First-principles data

When tetragonal KAg<sub>2</sub>AmTe<sub>4</sub> (I4mm) is calculated with r2SCAN+rVV10, the sizes of spin moments (with spin-orbit coupling, Am) is 6.31 μB and the net spin moment (with spin-orbit coupling) is 6.40 μB per formula unit. When tetragonal RhNpO<sub>4</sub> (I4<sub>1</sub>md) is calculated with r2SCAN+U, the sizes of spin moments (with spin-orbit coupling, Np) is 1.75 μB and the net spin moment (with spin-orbit coupling) is 1.90 μB per formula unit.